Computed values

Q: What does r²SCAN give for an erbium atom occupying a silicon lattice site (Er(Si)) in alpha-trisilicon tetranitride (6c Wyckoff site, 4 N neighbors, mean distance 1.74 Å) (remark: this charge state isn't settled)?
A: The nearest-neighbour Er–N distance, charge state -3 is 2.09 Å and the displacement of Er from the lattice site in charge state -3 is 0.22 Å.